First-principles data

Formula; Space group; Method; Result
cesium rubidium indium phosphide (CsRb2InP2); Ibam; r2SCAN+rVV10; energy spacing of the two uppermost valence bands 0.04 eV
bismuth platinum sulfide (BiPtS); P213; r²SCAN; "S 3p orbital occupancy per atom 4.6; occupied S 3p band centre relative to EF -4.39 eV"
thallium silver magnesium bromide (Tl2AgMgBr5); Cmc21; r2SCAN+rVV10; "minimum Ag–Br interatomic distance 2.57 Å; minimum Mg–Br interatomic distance 2.70 Å; minimum Tl–Br interatomic distance 3.19 Å"
calcium cobalt neptunium oxide (Ca2CoNpO6); P21/c; HSE; calculated minimum vertical gap between the valence and conduction bands 3.32 eV
intermetallic Mg4Sn; Imma; r²SCAN; ρλ along the worst axis 18.9 ×10⁻¹⁶ Ω m²
potassium vanadium selenide (KV5Se8); Cm; r²SCAN; heat of formation -1.07 eV atom⁻¹
intermetallic Fe2Rh5Zn; I4/mmm; r²SCAN; largest sphere-integrated spin magnetisation 3.26 μ_B
VCr3Ga2C2; P3m1; r²SCAN; "V 3d partial density of states at the Fermi level per eV per V atom 1.11; Cr 3d partial density of states at the Fermi level per eV per Cr atom 0.98; Ga 4s partial density of states at the Fermi level per eV per Ga atom 0.035; Ga 4p partial density of states at the Fermi level per eV per Ga atom 0.12; C 2p partial density of states at the Fermi level per eV per C atom 0.097"